According to r2SCAN meta-GGA, α-alane (AlH$_{3}$) has a magnetic moment per atom of 0.0 μ_B/atom.
According to r2SCAN meta-GGA, Re$_{4}$O (P$\bar{3}$m1) has a magnetic moment per atom of 0.0 μ_B/atom.
At the r2SCAN meta-GGA level, ScTi3C4 (Pm-3m) shows a magnetic moment per atom of 0.0 μ_B/atom.
At the HSE06 hybrid DFT level, LiOsAlH$_{6}$ (R3) shows a magnetic moment per atom of 0.0 μ_B/atom.